DFT results

Sc6As3Se2S [#12] | r2SCAN | imaginary dielectric function ε2 (interband only) at 3 eV: 7.9 | imaginary dielectric function ε2 (interband only) at 5 eV: 9.0
intermetallic YNiAl5 [#123] | r2SCAN | imaginary dielectric function ε2 (interband only) at 3 eV: 20 | imaginary dielectric function ε2 (interband only) at 5 eV: 9.0
manganese ruthenium silicide (MnRuSi2) [#51] | r2SCAN | imaginary dielectric function ε2 (interband only) at 0.5 eV: 32 | imaginary dielectric function ε2 (interband only) at 0.75 eV: 27 | imaginary dielectric function ε2 (interband only) at 1 eV: 21 | imaginary dielectric function ε2 (interband only) at 1.25 eV: 12 | imaginary dielectric function ε2 (interband only) at 1.5 eV: 10 | imaginary dielectric function ε2 (interband only) at 2 eV: 14
intermetallic La3Al [#221] | r2SCAN | imaginary dielectric function ε2 (interband only) at 0.5 eV: 50 | imaginary dielectric function ε2 (interband only) at 0.75 eV: 39 | imaginary dielectric function ε2 (interband only) at 1 eV: 46 | imaginary dielectric function ε2 (interband only) at 1.25 eV: 43 | imaginary dielectric function ε2 (interband only) at 1.5 eV: 33 | imaginary dielectric function ε2 (interband only) at 2 eV: 29